Calculated properties

We ran DFT (PBEsol) on the band of the antisymmetric Si-H stretch of SiH2 bonded to Cl and Si (one mode per cell) at the reacting site after the step SiH2Cl2(g) → SiH2Cl* + Cl* (at an adatom and the nearest rest atom (bare Si and bare Si)) on clean Si(111)-2×2 with adatoms (1.5 nm² cell) (remark: not checked against measurements; the product may have lower forms; rough, from few k-points) and found that its infrared band strength per cell, summed over the two in-plane axes is 100 km/mol. We ran r2SCAN+rVV10 on the band of the bend of OH bonded to two Hf (one mode per cell) at the reacting site after the step OH* + CF3COOH → O2CCF3* + H2O on hydroxylated monoclinic HfO2(-111), with 2.3 terminal OH and 2.3 bridging OH per nm² (1.3 nm² cell) (remark: not checked against measurements; the product may have lower forms) and found that its infrared intensity I$_{⊥}$ (per cell, field perpendicular to the surface plane) is 5.2 km/mol.